DFT-r2SCAN run on C occupying one O site near the interface between (001)-oriented bixbyite In2O3 and an amorphous Al2O3 overlayer, 6.2 Å inside the bixbyite In2O3 layer, measured from interface 1 (remark: one site in one model; a metastable level in HSE06; the defect moves or rebonds away from this site; a nearby site is lower; a lower state of another sort isn't counted; includes a wider rearrangement of the stack; an unsure charge correction; the same calculation in HSE06 missed its lab check) finished: ε(+5/+4) above EV of bixbyite In2O3 = 0.94 eV